Calculations on Y2ScIrGa3SnGe [Pm] with r2SCAN meta-GGA yield a polycrystalline transverse sound velocity of 2.794 km s⁻¹ and a Debye temperature (elastic) of 340.2 K.
With r2SCAN meta-GGA, we obtain for TiNb2Si3Ge3 [C2] a polycrystalline transverse sound velocity of 4.458 km s⁻¹ and a Debye temperature (elastic) of 590.4 K.
With r2SCAN meta-GGA, we obtain for Au4Li2Pd [Immm] a polycrystalline transverse sound velocity of 1.530 km s⁻¹ and a Debye temperature (elastic) of 203.9 K.
With PET-OMAD-S (machine-learned potential), we obtain for PdPt4Ag3 [Amm2] a polycrystalline transverse sound velocity of 1.871 km s⁻¹ and a Debye temperature (elastic) of 251.9 K.
Calculations on ordered Hg0.25Zn0.75S0.75Te0.125Se0.125 [Pm] with MACE-MPA-0+D3(BJ) (machine-learned potential) yield a polycrystalline transverse sound velocity of 1.805 km s⁻¹ and a Debye temperature (elastic) of 216.4 K.
With PET-OMat-S+D3(BJ) (machine-learned potential), we obtain for Rb2TiBr2Cl4 [I4/mmm] a polycrystalline transverse sound velocity of 1.480 km s⁻¹ and a Debye temperature (elastic) of 160.1 K.
Calculations on Fe4Si3Ge5 [C2] with PET-OMat-S (machine-learned potential) yield a polycrystalline transverse sound velocity of 3.257 km s⁻¹ and a Debye temperature (elastic) of 427.5 K.
Calculations on Zr2Ta2NbFe [C2/m] with MACE-MPA-0 (machine-learned potential) yield a polycrystalline transverse sound velocity of 2.232 km s⁻¹ and a Debye temperature (elastic) of 281.8 K.
With SevenNet-l3i5 (machine-learned potential), we obtain for Cr2Pd2AgAu3 [Fmmm] a polycrystalline transverse sound velocity of 1.754 km s⁻¹ and a Debye temperature (elastic) of 229.8 K.
With PET-OMat-S (machine-learned potential), we obtain for Sc4Ta2BC3 [P1] a polycrystalline transverse sound velocity of 3.666 km s⁻¹ and a Debye temperature (elastic) of 487.7 K.
With SevenNet-l3i5 (machine-learned potential), we obtain for ordered MgAl1.5Ga0.5O4 [R-3m] a polycrystalline transverse sound velocity of 4.766 km s⁻¹ and a Debye temperature (elastic) of 734.3 K.
With DFT (PBEsol), we obtain for Cs2SnZn2Te4 [C2/m] a polycrystalline transverse sound velocity of 1.579 km s⁻¹ and a Debye temperature (elastic) of 160.2 K.